DFT results

At the CCSD(T)//ωB97X-D3(BJ) level, the gas-phase ion-pair formation e⁻ + AlMe2F → AlMe2⁺ + F⁻ + e⁻ (remark: not checked against measurements) shows a 0 K thermochemical threshold energy of 9.79 eV. At the r2SCAN meta-GGA level, an O atom (of a hydroxyl; neighbours Ga at 1.90 Å (which has 4 O), Ga at 1.93 Å (5 O); H at 0.997 Å; 1.0 Å from the defect) at an O vacancy holding two H (charge +2; as one H on metal and a hydroxyl; the missing O was bonded to 1 In and 3 Ga; nearest metals Ga at 1.9 Å, Ga at 2.2 Å, Ga at 2.3 Å, In at 2.5 Å and Ga at 3.6 Å) in amorphous In-Ga oxide (In:Ga = 1:5) (remark: not checked against measurements; a learned potential made the glass; without the cell's charged background, about 0.2 eV higher per unit of positive charge; with the core hole its sign may differ) shows an initial-state O 1s core-level shift (CLS) from the mean O binding energy in the defect-free film of 1.45 eV and an initial-state contribution to the O 1s binding energy shift, referenced to the same atom with no defect present of 1.49 eV. According to LC-ωPBE-D3(BJ)/SMD//B3LYP-D4, the aqueous cleavage of the Ge-Ge bond of Ge(GeH3)(OH)2-GeH3 (a cluster model of germanium) by water (helped by ethylenediamine) (3 extra explicit H2O, [etchant] = 1 M, associative pathway) (remark: this method missed its lab check; ωB97M-V's barriers for Ge and SiGe are far above those from measured etch rates) has an activation free energy at 25 °C (largest rise from the reactants or any earlier minimum) of 95.0 kJ mol⁻¹ and a common logarithm of the transition-state theory (TST) rate per bond per second in 1 molar etchant at 25 °C of -3.9. At the r²SCAN + Landauer transport level, the metal-to-metal interface of fcc Rh(111) with an interfacial N dose of 3.6 × 10¹⁴ at/cm² (sequence from the lowest layer up, close-packed rows parallel, top and bottom leads aligned) (remark: this method missed its lab check on sharp joins of pure metals; an idealized interface; it has moments that may be an artifact) shows an AR of 0.192 fΩ m², an average reflection probability R of 29.4 % and a Landauer G/A of 1.534 ×10¹⁵ S/m². At the r²SCAN+SOC + Boltzmann transport with a constant mean free path level, BaZnGe (P6₃/mmc) (r2SCAN-optimized geometry) (remark: not checked against measurements) shows a three-axis average of the transverse orbital MR at a field-mean free path product of 100 T nm of 2.3 %, a three-axis average of the transverse orbital MR at a field-mean free path product of 1000 T nm of 70 %, a longitudinal orbital magnetoresistance Δρ/ρ at Bℓ = 100 T nm, averaged over three axes of 0.13 % and a longitudinal orbital magnetoresistance Δρ/ρ at Bℓ = 1000 T nm, averaged over three axes of 3.6 %. According to r²SCAN+rVV10, wurtzite ZnO with Na on 4.17% of the cation sites and Sc on 4.17% of the cation sites (stress-free, one quasi-random Zn44Na2Sc2O48 cell) has a mean Born effective charge of zinc at right angles to the c axis of 2.07 e, a mean Z*zz of Zn (z ∥ c) of 2.12 e, a mean Born effective charge of sodium at right angles to the c axis of 1.01 e, a mean Z*zz of Na (z ∥ c) of 1.05 e, a mean Born effective charge of scandium at right angles to the c axis of 3.16 e and a mean Z*zz of Sc (z ∥ c) of 3.38 e. At the rev-vdW-DF2//r²SCAN+rVV10 level, the reaction O-[C3H9Si]* + MoOCl4 → O-MoCl4(O[C3H9Si])* at a full inhibitor layer of (dimethylamino)trimethylsilane (bound by SiMe3(NMe2) + H* → SiC3H9* + C2H7N; 2.7 per nm²) on a-Al₂O₃ with a surface OH coverage of 7.2 per nm² (simulation cell cross-section 1.11 nm²) (remark: not checked against measurements; one patch of a glass that a learned potential made; the slab has a lower form) shows a final-state energy with products adsorbed, relative to reactants at infinite separation of -0.80 eV. At the PBE0-D3(BJ)//ωB97X-D3(BJ) level, the gas-phase dissociative ionization e⁻ + SnH2(thf) → SnH(thf) + H⁺ + 2 e⁻ (thf: tetrahydrofuran) (remark: not checked against measurements) shows a 0 K thermochemical threshold energy of 16.28 eV.